Simulation summary

Calculations on the reaction [C6H7N]* + HfCl4 → [C6H7N]·HfCl4 at a full inhibitor layer of aniline (bound by aniline → aniline*; 3.3 per nm²), less one molecule per cell, on a-HfO₂ with 6.7 F/nm² (A = 1.19 nm² per cell) with r2SCAN+rVV10 (remark: not checked against measurements; one patch of a glass that a learned potential made; the slab has a lower form) yield an E_TS relative to the separated reactants of -0.18 eV, a surface reaction barrier starting from the adsorbed state of 1.19 eV, an E(adsorbed products) − E(separated reactants) of -0.61 eV and an E(separated products) − E(separated reactants) of 0.64 eV.

With r2SCAN+rVV10, we obtain for the reaction [C2H2N3]* + Ru(tmm)(CO)3 → [C2H2N3]Ru(tmm)(CO)2* + CO (Ru(tmm)(CO)3 = tricarbonyl(trimethylenemethane)ruthenium) at a full inhibitor layer of 1,2,4-triazole (bound by triazole → C2H2N3* + ½ H2; 5.4 per nm²), less one molecule per cell, on clean Cu(111) surface (A = 1.48 nm² per cell) (remark: not checked against measurements; a spectator ligand has slipped on or left its metal; an unconfirmed saddle; its electronic state is in doubt; the top may be a constrained point on the way into the layer) an E_TS relative to the separated reactants of 1.00 eV and a surface reaction barrier starting from the adsorbed state of 1.61 eV.

Calculations on the reaction [C6H6N]* + SiH3(NSi2H6) → NSi2H6* + [C6H6N]SiH3* at a full inhibitor layer of aniline (bound by aniline → C6H6N* + ½ H2; 4.5 per nm²), less one molecule per cell, on bare TiN(100) (1.78 nm² cell) with rev-vdW-DF2//r2SCAN+rVV10 (remark: not checked against measurements; an unconfirmed saddle) yield an E_TS relative to the separated reactants of 0.66 eV and a surface reaction barrier starting from the adsorbed state of 1.68 eV.

Calculations on the reaction [C4H9S]* + MoCl5 → Cl* + [C4H9S]MoCl4 at a full inhibitor layer of butanethiol (bound by BuSH → C4H9S* + ½ H2; 6.1 per nm²) on clean W(110) surface (A = 1.48 nm² per cell) with r2SCAN+rVV10 (remark: not checked against measurements; the top may be a constrained point on the way into the layer) yield an E_TS relative to the separated reactants of 1.08 eV.

Calculations on the reaction HfCl4 → HfCl3* + Cl* at a full inhibitor layer of aniline (bound by aniline → C6H6N* + ½ H2; 3.3 per nm²), less one molecule per cell, on clean Ru(101̄0) surface (A = 0.92 nm² per cell) with optB88-vdW//r2SCAN+rVV10 (remark: not checked against measurements; its electronic state is in doubt; r2SCAN+rVV10's magnetism here may be an artefact) yield an E_TS relative to the separated reactants of -1.15 eV, a surface reaction barrier starting from the adsorbed state of 0.45 eV, an inhibitor-induced shift in transition-state energy (inhibited minus uninhibited surface, each at its best site) of 2.45 eV and an E(adsorbed products) − E(separated reactants) of -2.08 eV.

With rev-vdW-DF2//r2SCAN+rVV10, we obtain for the reaction O-[C3H9Si]* + Cu(hfac)2 → O-Cu(hfac)* + [C3H9Si]hfac (Cu(hfac)2 = bis(hexafluoroacetylacetonato)copper) at a full inhibitor layer of (dimethylamino)trimethylsilane (bound by SiMe3(NMe2) + H* → SiC3H9* + C2H7N; 0.7 per nm²) on amorphous SiO₂ with a methylated surface, used as a model of SiOCH, having 2.8 Si-CH₃ and 1.4 OH per square nanometer (A = 1.45 nm² per cell) (remark: not checked against measurements; an unconfirmed saddle; one patch of a glass that a learned potential made; the slab may have a lower form) an E_TS relative to the separated reactants of 1.20 eV.